Task: estimate the r2SCAN meta-GGA result for a regular Si-Si bond plus added fluorine in the near-interface region of SiO₂-covered Si(001) (model 3) (distance from interface 1 into the Si: 1.6 Å) (remark: one site in one model; shallow levels aren't counted; the passivant doesn't stay bonded at the defect; the defect moves or rebonds away from this site).
Answer: stable defect charge state q from VBM to CBM of Si 0.00 e